DFT results

When Pb2NbSnO6 [P4/mmm] is calculated with GGA-PBEsol, the density is 8.914 g/cm³, the mean distance to the nearest neighbour is 2.179 Å, the lattice constant a is 4.069 Å, the lattice constant c is 8.123 Å and the mean distance from the Nb site to its 6 nearest neighbours is 2.013 Å.
When Al2NP [P3m1] is calculated with GGA-PBEsol, the density is 2.747 g/cm³, the mean distance to the nearest neighbour is 2.050 Å, the lattice constant a is 3.483 Å, the lattice constant c is 17.08 Å and the mean distance from the Al site to its first shell of neighbours is 2.131 Å.